crystal & theory & remark & result \\
\hline
lone H$_2$ molecule on substrate-free graphene with a C6 ring vacancy whose 6 perimeter carbon sites are occupied by oxygen & transition-state theory on rev-vdW-DF2 on r2SCAN+rVV10 geometries & not checked against measurements; rough, by a factor of ten or more; no tunnelling & log10(rate/s⁻¹) for single-pore barrier crossing from the gas (p = 1 bar, T = 25 °C) 6.4; log10(rate/s⁻¹) for single-pore barrier crossing from the gas (p = 1 bar, T = 400 °C) 7.4 \\
one H2 molecule on free-standing monolayer h-BN with a four-atom hole (one N and its three neighbours) whose 6 rim atoms are replaced by O & transition-state theory on RPBE-D3(0) on r2SCAN+rVV10 geometries & not checked against measurements; rough, by a factor of ten or more; no tunnelling & log10(rate/s⁻¹) for single-pore barrier crossing from the gas (p = 1 bar, T = 25 °C) 1.0; log10(rate/s⁻¹) for single-pore barrier crossing from the gas (p = 1 bar, T = 400 °C) 4.7 \\
one Ar atom on free-standing graphene with a ten-atom hole (two fused rings) whose 8 rim atoms each carry one H & transition-state theory on r2SCAN+rVV10 & not checked against measurements; rough, by a factor of ten or more; no tunnelling & log10(rate/s⁻¹) for single-pore barrier crossing from the gas (p = 1 bar, T = 25 °C) 1.6; per-pore permeation prefactor as log₁₀(A/s⁻¹), from the free gas at 25 °C and 1 bar 6.2; log10(rate/s⁻¹) for single-pore barrier crossing from the gas (p = 1 bar, T = 400 °C) 4.4; per-pore permeation prefactor as log₁₀(A/s⁻¹), from the free gas at 400 °C and 1 bar 6.4 \\